Simulation summary

r²SCAN ΔSCF on r²SCAN+rVV10 geometries run on fluorinated monoclinic HfO2(001) surface with 7.6 bridging F atoms per nm², surface Hf atom (bonded to 4 O and 2 F, and to N of the adsorbate; 1.1 Å below the adsorbate-free surface's top heavy atom) beside intact adsorbed NF3, coverage 0.95 × 10¹⁴ cm⁻² (remark: its lab check passed, but had no case like this; one of several forms of this termination; the surface is metastable, as it has a lower form; at best metastable, as a reacted form is lower; less sure for a transition metal in a compound) finished: hafnium 4f7/2 core-electron binding energy shift (ΔCEBE) from the same level in the substrate = 0.15 eV, initial-state contribution to the substrate-referenced hafnium 4f7/2 binding-energy shift = -0.16 eV, final-state (screening) contribution to the Hf 4f7/2 binding energy shift from the substrate line = 0.31 eV